DFT results

According to r2SCAN, an O atom (of a hydroxyl; neighbours Ga at 1.98 Å (which has 5 O), In at 2.20 Å (6 O), Zn at 2.30 Å (5 O); H at 0.969 Å; 0.97 Å from the defect) at interstitial H (charge +1; as a hydroxyl; nearest metals Zn at 2.5 Å, Ga at 2.5 Å, In at 2.6 Å, Zn at 2.6 Å and In at 2.9 Å) in amorphous InGaZnO4 (remark: such values missed their lab check; a learned potential made the glass; includes a lasting rearrangement of the glass) has a quadrupole coupling C_Q of ¹⁷O of -6.16 MHz and a field-gradient asymmetry η of 0.55.